Calculated properties

* thermal Ti(C$_{6}$H$_{6}$)$_{2}$–SiH$_{4}$ ALD cycle for TiSi$_{2}$ on the Si/Ti-terminated (131) face of C54-TiSi$_{2}$ (a < b < c), doses: 10 Pa for 2 s then 100 Pa for 10 s, with 5 s purges: a mean-field microkinetic model on RPBE//rev-vdW-DF2 (worse than guessing on published processes) (remark: this model missed its lab check; the model has no sink for the precursor's carbon, so any that stays limits growth; saturation is unsure, as dense layers rebuild the surface; no growth of TiSi2; that may be false, as this functional puts deposition too far uphill) net growth per cycle (GPC) of Si at 100 °C 0.00 atoms/nm², net growth per cycle (GPC) of Ti at 100 °C 0.00 atoms/nm², net growth per cycle (GPC) of Si at 200 °C 0.00 atoms/nm², net growth per cycle (GPC) of Ti at 200 °C 0.00 atoms/nm², net growth per cycle (GPC) of Si at 300 °C 0.00 atoms/nm², net growth per cycle (GPC) of Ti at 300 °C 0.00 atoms/nm²
* gallium nitride (GaN), Pb$_\text{Ga}$ defect, charge 0, spin 1/2, about C3v symmetry, nucleus: Ga with 4 N at 1.93 to 1.96 Å, 5.26 Å from the atom with the most spin, mean of 3 alike: DD-PBE0 on HSE06 geometries nuclear quadrupole coupling constant (NQCC) of gallium-69 5.80 MHz, Voronoi spin population of the atom 0.003 electrons